{"formula": "N1 Ti3 Zn3 (100)", "sg": "No. 227", "case": "slab: large", "xc": "r²SCAN", "E_ads(H) from r2SCAN [eV]": -1.111}
{"formula": "lithium chromium titanium oxide", "sg": "No. 74", "xc": "r2SCAN+U", "calculated E_gap [eV]": 2.3}
{"formula": "Ba1 Ca2 O3", "sg": "No. 164", "xc": "the study of doping limits (r2SCAN, against HSE06's band edges)", "CBM energy minus n-type Fermi-level pinning energy [eV]": 0.19, "p-type pinning level E_pin − E_VBM [eV]": 0.33}
{"formula": "Al2 Fe3 Ge1", "sg": "No. 194", "xc": "r2SCAN+rVV10", "mass per unit volume [g/cc]": 6.27, "decomposition energy ΔEd (compound minus competing phases) [meV per atom]": 41, "cohesive energy (E_coh) [eV atom⁻¹]": 4.54, "DOS at the Fermi level [per eV per atom]": 0.33}
{"formula": "Cu2 Se3 Si1 Te1 Zn1", "sg": "No. 1", "xc": "r2SCAN+rVV10", "enthalpy of formation [eV atom⁻¹]": -0.4}
{"formula": "KLi2BO3", "sg": "Pmmn", "xc": "HSE06", "calculated E_gap [eV]": 6.0}
{"formula": "Nb1 Sb1 Sc1", "sg": "No. 139", "xc": "r2SCAN+rVV10", "γ (most stable face and termination) [J m⁻²]": 0.83, "electron work function for the energetically most favorable surface orientation and termination [eV]": 4.33}
{"formula": "Ga2 P4 Si1 Zn1", "sg": "No. 121", "xc": "r²SCAN", "mass per unit volume [g/cc]": 3.78, "decomposition energy ΔEd (compound minus competing phases) [meV per atom]": 1, "cohesive energy (E_coh) [eV atom⁻¹]": 3.63}
{"formula": "rhombohedral bismuth(III) telluride", "observed": "smallest direct gap 0.18 eV", "xc": "r2SCAN+rVV10", "calculated minimum direct band gap [eV]": 0.69}
{"formula": "Cu3AsSeS3", "sg": "Cm", "case": "(010) surface", "xc": "r²SCAN", "CH4 adsorption energy ΔE_ads in the molecular state from r2SCAN [eV]": -0.16}
{"formula": "Hf3 Mn8 Nb1", "sg": "No. 156", "xc": "r²SCAN", "bulk modulus K [GPa]": 96}
{"formula": "Sm2Ge2O7", "sg": "C2/m", "case": "(110) surface", "xc": "the study of adsorption in HSE06+D4 (starting from r2SCAN's structures)", "E_ads of OH (HSE06+D4) [eV]": 1.91}